With r2SCAN+rVV10, we obtain for the band of the antisymmetric Si-H stretch of SiH2 bonded to Ge and Si (mixed with the Si-H stretch of SiH2 bonded to Si; one mode per cell) at the reacting site after the step Si2H6(g) → Si2H5* + H* (at the two atoms of one dimer (bare Si and bare Ge)) on bare Si(001)-2×1 (2.4 nm² per periodic cell) (remark: not checked against measurements; this method's intensities are noisy on Si and Ge, and weak ones by twofold or more; the product may have lower forms) an infrared intensity (per cell, field normal to the surface) of 1.8 km/mol. Calculations on the band of the antisymmetric Si-O stretch of O bonded to two Si (one mode per cell) at the reacting site after the step O-H* + SiHCl3 → O-SiHCl2* + HCl on SiO₂ (amorphous, surface OH: 4.1 nm⁻²) (1.5 nm² per periodic cell) with DFT (PBEsol) (remark: not checked against measurements; one small patch, and a learned potential made the glass; the product may have lower forms) yield an infrared intensity (per cell, field normal to the surface) of 240 km/mol. With DFT (PBEsol), we obtain for the band of the Ge-H stretch of GeH bonded to Ge and two Si (mixed with the Ge-H stretch of GeH bonded to two Ge and Si; 2 modes per cell) on Si0.5Ge0.5(100), with OH on each dimer's Si and H on its Ge, on alternate sides of the row (1.2 nm² per periodic cell) (remark: not checked against measurements; one random arrangement of the alloy) an infrared intensity (per cell, field normal to the surface) of 29 km/mol. Calculations on the band of the bend of OH bonded to two Hf (the 2nd highest in wavenumber of 4 such; one mode per cell) at the reacting site after the step O-H* + SiMe3(NMe2) → O-SiMe3* + HNMe2 on hydroxylated monoclinic HfO2(-111), with 2.3 terminal OH and 2.3 bridging OH per nm² (1.3 nm² cell) with r2SCAN+rVV10 (remark: not checked against measurements; the product may have lower forms) yield an infrared intensity (per cell, field normal to the surface) of 11 km/mol. Calculations on the band of the scissor of NH2 bonded to Si (mixed with the antisymmetric deformation of CH3 bonded to N; one mode per cell) at the reacting site after the step N-H* + SiMe2(NMe2)2 → N-SiMe2(NMe2)* + HNMe2 on (0001)-oriented β-Si₃N₄ with 6.0 NH₂ and 6.0 NH surface species per nm² (1.5 nm² per periodic cell) with rev-vdW-DF2 (remark: not checked against measurements; the product may have lower forms) yield an infrared intensity (per cell, field normal to the surface) of 5.2 km/mol. Calculations on the band of the Ge-S stretch of SH bonded to Ge (one mode per cell) at the reacting site after the step H2S(g) → SH* + H* (at two bonded surface atoms (bare Ge and bare Ge)) on H-terminated Ge(110) (apart from the reaction site) (1.4 nm² per periodic cell) with r2SCAN+rVV10 (remark: not checked against measurements; this method's intensities are noisy on Si and Ge, and weak ones by twofold or more; the product may have lower forms) yield an infrared intensity (per cell, field normal to the surface) of 6.3 km/mol. Calculations on the band of the bend of OH bonded to two Al (the 2nd highest in wavenumber of 3 such; 2 modes per cell) at the reacting site after the step O-H* + MoF6 → O-MoF5* + HF on hydroxylated α-Al₂O₃(0001) with a bridging OH density of 15.3 nm⁻² (1.4 nm² per periodic cell) with DFT (PBEsol) (remark: not checked against measurements; the product may have lower forms; rough, from few k-points) yield an infrared intensity (per cell, summed over both in-plane directions) of 840 km/mol. Calculations on the band of the bend of NH bonded to Al and Hf (mixed with the rock of NH2 bonded to Al; the lower in wavenumber of 2 such; one mode per cell) at the reacting site after the step N-H* + Hf(NEtMe)4 → N-Hf(NEtMe)3* + HNEtMe on NH₂/H-terminated AlN(101̄0) (one NH₂ on each surface Al, one H on each surface N) (0.9 nm² per periodic cell) with DFT (PBEsol) (remark: not checked against measurements; the product may have lower forms) yield an infrared intensity (per cell, field normal to the surface) of 1.0 km/mol. Calculations on the band of the C-H stretch of CH3 bonded to three Ru (one mode per cell) at the reacting site before the step Me* + H* → CH4 (earlier: CH4 dissociates at a bond to H) on clean Ru(0001) (1.0 nm² per periodic cell) with DFT (PBEsol) (remark: not checked against measurements) yield an infrared intensity (per cell, field normal to the surface) of 0.3 km/mol.